When Ba1 H6 Ir1 Li1 (space group F-43m, no. 216) is calculated with r²SCAN, the calculated Eg (direct) is 3.620 eV.
We ran PBE0-1/3+SOC on cesium hexafluoroaurate(V) (space group R-3m, no. 166) (+1% (0001) biaxial strain) and found that its calculated bandgap energy is 6.5 eV.